First-principles data

SrRuO3/t-BaTiO3 (P4mm)/SrRuO3 (001) junction with SrO-terminated electrodes at zero bias (short circuit), 17 cation planes thick, ending in TiO2, at -3% biaxial strain, cubic perovskite SrRuO3 strained to fit the film, abrupt single-domain model, planes counted from the interface that the polarization points away from by r²SCAN+rVV10 (remark: not checked against measurements) => layer-resolved out-of-plane cation–anion polar shift (cation layer 13) 0.19 Å, layer-resolved out-of-plane cation–anion polar shift (cation layer 14) 0.17 Å, layer-resolved out-of-plane cation–anion polar shift (cation layer 15) 0.19 Å, layer-resolved out-of-plane cation–anion polar shift (cation layer 16) 0.17 Å, layer-resolved out-of-plane cation–anion polar shift (cation layer 17) 0.16 Å